Simulation summary

Crystal; Case; Method; Remark; Thermodynamic threshold energy at 0 K [eV]
gas-phase ion-pair formation e⁻ + IrCp(thf) → Ir(thf)⁺ (rearranged) + Cp⁻ + e⁻; thf: tetrahydrofuran; PBE0-D3(BJ)//ωB97X-D3(BJ); "not checked against measurements; a ground state's spin is unsure"; 6.91
gas-phase dissociative electron attachment e⁻ + GaMe(NH2) → Ga(NH2) + CH3⁻; -; CCSD(T)//ωB97X-D3(BJ); not checked against measurements; 1.02
gas-phase dissociative electron attachment e⁻ + B(vinyl)Cl2 → BCl2 + C2H3⁻; -; PBE0-D3(BJ)//ωB97X-D3(BJ); not checked against measurements; 4.33
appearance of Sc⁺ from gas-phase ScS under electron impact (co-products: S + 2 e⁻); -; ωB97M-V//ωB97X-D3(BJ); not checked against measurements; 11.04
gas-phase dissociative electron attachment e⁻ + HfMe(NMe2)2 → HfMe(NMe2) + NMe2⁻; -; PBE0-D3(BJ)//ωB97X-D3(BJ); "not checked against measurements; the spin-orbit correction may lower a closed shell slightly too much"; 3.51
gas-phase dissociative ionization e⁻ + Ir(MeCp)(cod) → Ir(MeCp) + cod⁺ + 2 e⁻; cod: 1,5-cyclooctadiene; PBE0-D3(BJ)//ωB97X-D3(BJ); not checked against measurements; 13.70
electron-attachment-induced cleavage of vapor-phase BF2(NH2) into neutral BF(NH2) and the atomic fluorine anion; -; ωB97M-V//ωB97X-D3(BJ); not checked against measurements; 4.01
gas-phase dissociative ionization e⁻ + WO(NMe2) → WO⁺ + NMe2 + 2 e⁻; -; ωB97M-V//ωB97X-D3(BJ); not checked against measurements; 11.49
gas-phase dissociative ionization e⁻ + InMe(OH2) → In(OH2) + CH3⁺ + 2 e⁻; -; PBE0-D3(BJ)//ωB97X-D3(BJ); not checked against measurements; 12.22
gas-phase dissociative ionization e⁻ + SbHMe2 → SbHMe⁺ + CH3 + 2 e⁻; -; B2GP-PLYP-D3(BJ)//ωB97X-D3(BJ); not checked against measurements; 10.38
dipolar dissociation (DD) channel e⁻ + RhF2(OH) → F⁻ + [RhF(OH)]⁺ + e⁻ (gas phase); -; PBE0-D3(BJ)//ωB97X-D3(BJ); not checked against measurements; 9.56
gas-phase dissociative ionization e⁻ + Y(tBu)Cl2 → Y(tBu)Cl + Cl⁺ + 2 e⁻; -; r2SCAN-D4//ωB97X-D3(BJ); not checked against measurements; 18.39